Computed values

compound  case  theory  remark  C_Q(¹⁷O) [MHz]
amorphous In-Ga-Zn oxide (In:Ga:Zn = 10:1:1)  O atom (bonded to 4 In at 2.10 to 2.29 Å), defect-free, quenched sample 2  r2SCAN with semicore states  such values missed their lab check; a learned potential made the glass  -2.00